Simulation summary

We ran MS1 on the (110) SnGe2Te6 surface in C2/c (thickness t = 8.7 Å) (remark: doubtful: it includes the strain energy of another functional's geometry) and found that its specific surface energy is 0.17 J/m^2.